DFT results

Calculations on triclinic C6H4F8N2O6 (P-1) with r2SCAN+D3(BJ) (remark: doubtful) yield a hole mass (harmonic mean over directions) of 5.846 m_e.
Calculations on triclinic Zn3PbHg2S6 (P1) with GGA-PBEsol yield a shear modulus (Hill average) of 15.21 GPa, a Young's modulus (Hill average) of 42.17 GPa, a Poisson's ratio (Hill average) of 0.386, a longitudinal speed of sound in a polycrystal of 3.709 km/s and a transverse speed of sound in a polycrystal of 1.598 km/s.
With GGA-PBEsol, we obtain for tetragonal Hf5WZn2 (I4/mmm) (remark: doubtful: it relaxed to a cell whose proportions differ from the given one's by over 8%) a volume of 18 Å³/atom.
Calculations on tetragonal MnFe8Co3Ni4 (P4mm) with r²SCAN yield a net magnetic moment of 2.0 μB/atom.